DFT results

DD-r2SCANH with spin-orbit coupling gives rhombohedral Sr6CdZr(BO3)6 (R-3) a computed energy band gap of 7.68 eV.
HSEsol predicts that triclinic Mg8Cd7SnTe4Se12 (P1) has a net magnetization of 0.00 μB per atom.
r2SCAN meta-GGA gives C49 ZrSi2 an energy cost of the most favourable interchange of two atoms of different species of 3.83 eV.
RPA, on RPBE's structures predicts that orthorhombic Lu2Ni2Hg (010) (Cmmm) (sites: 1) has an E_ads(Cl) from the RPA of -2.57 eV, an adsorption energy of OH in the random phase approximation of -1.92 eV and an E_ads(Cl) − E_ads(OH) (RPA) of -0.65 eV.